Simulation summary

With ωB97M-V//PBE0-D3(BJ), we obtain for the gas-phase reaction Cr(CO)5(NMe3) → Cr(CO)5 + NMe3 (remark: this method missed its lab check) an enthalpy of bond dissociation at 298 K of 120.4 kJ mol⁻¹, a ΔG (298 K, 1 bar) of 64 kJ mol⁻¹, a ΔG (500 K, 1 bar) of 25 kJ mol⁻¹ and a ΔG (700 K, 1 bar) of -14 kJ mol⁻¹.
Calculations on the gas-phase reaction ReO3(NEt2) → ReO3 + NEt2 with ωB97M(2)//PBE0-D3(BJ) (remark: not checked against measurements) yield an enthalpy of bond dissociation at 298 K of 362.4 kJ mol⁻¹.
With r2SCAN-D4//PBE0-D3(BJ), we obtain for the gas-phase reaction HfMeCl3 → HfCl3 + Me (remark: not checked against measurements) an enthalpy of bond dissociation at 298 K of 307.0 kJ mol⁻¹.
With ωB97M(2)//PBE0-D3(BJ), we obtain for the gas-phase reaction Ir(CO)3(NO) → Ir(CO)3 + NO (remark: not checked against measurements) an enthalpy of bond dissociation at 298 K of 203.9 kJ mol⁻¹.
Calculations on the gas-phase reaction NH2F → NHF + H with ωB97M(2)//PBE0-D3(BJ) (remark: not checked against measurements) yield an enthalpy of bond dissociation at 298 K of 377.1 kJ mol⁻¹.
With CCSD(T)//PBE0-D3(BJ), we obtain for the gas-phase reaction Ru(Me-amd)2(CO)2 → Ru(Me-amd)2(CO) + CO (Me-amd: N,N'-dimethylacetamidinato) an enthalpy of bond dissociation at 298 K of 172.8 kJ mol⁻¹.
With r2SCAN-D4//PBE0-D3(BJ), we obtain for the gas-phase reaction Ti(iPr)4 → Ti(iPr)3 + iPr an enthalpy of bond dissociation at 298 K of 228.9 kJ mol⁻¹.
With r2SCAN-D4//PBE0-D3(BJ), we obtain for the gas-phase reaction CI3 → CI2 + I (remark: the program warned about an electronic state) an enthalpy of bond dissociation at 298 K of 186.8 kJ mol⁻¹.
Calculations on the gas-phase reaction PH2(OH) → PH2 + OH with r2SCAN-D4//PBE0-D3(BJ) (remark: not checked against measurements) yield an enthalpy of bond dissociation at 298 K of 353.0 kJ mol⁻¹.
With PBE0-D3(BJ), we obtain for the gas-phase reaction SiMe3(dmp) → SiMe3 + dmp (dmp: 3-dimethylaminopropyl) (remark: not checked against measurements) an enthalpy of bond dissociation at 298 K of 354.5 kJ mol⁻¹ and an entropy of reaction at 298 K and 1 bar of 195 J/(mol K).
Calculations on the gas-phase reaction WCl2 → WCl + Cl with PBE0-D3(BJ) (remark: a ground state's spin is unsure) yield an enthalpy of bond dissociation at 298 K of 435.4 kJ mol⁻¹ and an entropy of reaction at 298 K and 1 bar of 112 J/(mol K).
With ωB97M-V//PBE0-D3(BJ), we obtain for the gas-phase reaction Ir(thd)(CO)2 → Ir(CO)2 + thd (thd: 2,2,6,6-tetramethyl-3,5-heptanedionato) (remark: not checked against measurements; spin-orbit coupling is treated only roughly) an enthalpy of bond dissociation at 298 K of 429.8 kJ mol⁻¹, a ΔG (298 K, 1 bar) of 363 kJ mol⁻¹, a ΔG (500 K, 1 bar) of 316 kJ mol⁻¹ and a ΔG (700 K, 1 bar) of 270 kJ mol⁻¹.
With CCSD(T)//PBE0-D3(BJ), we obtain for the gas-phase reaction AlH3(NEtMe2) → AlH2(NEtMe2) + H (remark: not checked against measurements) an enthalpy of bond dissociation at 298 K of 369.5 kJ mol⁻¹.
Calculations on the gas-phase reaction Ta(NEt)I3 → Ta(NEt)I2 + I with ωB97M(2)//PBE0-D3(BJ) yield an enthalpy of bond dissociation at 298 K of 341.2 kJ mol⁻¹.
Calculations on the gas-phase reaction InF → In + F with ωB97M-V//PBE0-D3(BJ) (remark: not checked against measurements; spin-orbit coupling is treated only roughly) yield an enthalpy of bond dissociation at 298 K of 519.2 kJ mol⁻¹, a ΔG (298 K, 1 bar) of 491 kJ mol⁻¹, a ΔG (500 K, 1 bar) of 471 kJ mol⁻¹ and a ΔG (700 K, 1 bar) of 450 kJ mol⁻¹.
With r2SCAN-D4//PBE0-D3(BJ), we obtain for the gas-phase reaction BF3(SMe2) → BF3 + Me2S (remark: this method missed its lab check) an enthalpy of bond dissociation at 298 K of 50.1 kJ mol⁻¹.
Calculations on the gas-phase reaction YCl2 → YCl + Cl with PBE0-D3(BJ) (remark: not checked against measurements) yield an enthalpy of bond dissociation at 298 K of 493.7 kJ mol⁻¹ and an entropy of reaction at 298 K and 1 bar of 100 J/(mol K).
With ωB97M(2)//PBE0-D3(BJ), we obtain for the gas-phase reaction HfMe(OMe)3 → HfMe(OMe)2 + OMe (remark: not checked against measurements) an enthalpy of bond dissociation at 298 K of 513.8 kJ mol⁻¹.
Calculations on the gas-phase reaction SF4 → SF3 + F with PBE0-D3(BJ) (remark: not checked against measurements) yield an enthalpy of bond dissociation at 298 K of 379.2 kJ mol⁻¹ and an entropy of reaction at 298 K and 1 bar of 161 J/(mol K).
With r2SCAN-D4//PBE0-D3(BJ), we obtain for the gas-phase reaction Co(acac)(CO)2 → Co(acac)(CO) + CO (acac: acetylacetonato) (remark: this method missed its lab check; a ground state's spin is unsure) an enthalpy of bond dissociation at 298 K of 118.0 kJ mol⁻¹.
With ωB97M-V//PBE0-D3(BJ), we obtain for the gas-phase reaction SbMe2(SiMe3) → SbMe2 + SiMe3 an enthalpy of bond dissociation at 298 K of 253.5 kJ mol⁻¹, a ΔG (298 K, 1 bar) of 204 kJ mol⁻¹, a ΔG (500 K, 1 bar) of 169 kJ mol⁻¹ and a ΔG (700 K, 1 bar) of 134 kJ mol⁻¹.
With r2SCAN-D4//PBE0-D3(BJ), we obtain for the gas-phase reaction TiCl4(thf) → TiCl4 + THF (thf: tetrahydrofuran) (remark: not checked against measurements) an enthalpy of bond dissociation at 298 K of 53.4 kJ mol⁻¹.
Calculations on the gas-phase reaction BiCl2(NiPr2) → BiCl2 + NiPr2 with ωB97M-V//PBE0-D3(BJ) (remark: not checked against measurements) yield an enthalpy of bond dissociation at 298 K of 179.8 kJ mol⁻¹, a ΔG (298 K, 1 bar) of 123 kJ mol⁻¹, a ΔG (500 K, 1 bar) of 82 kJ mol⁻¹ and a ΔG (700 K, 1 bar) of 42 kJ mol⁻¹.
With ωB97M-V//PBE0-D3(BJ), we obtain for the gas-phase reaction TaEt3 → TaEt2 + Et (remark: a ground state's spin is unsure) an enthalpy of bond dissociation at 298 K of 265.4 kJ mol⁻¹, a ΔG (298 K, 1 bar) of 211 kJ mol⁻¹, a ΔG (500 K, 1 bar) of 173 kJ mol⁻¹ and a ΔG (700 K, 1 bar) of 135 kJ mol⁻¹.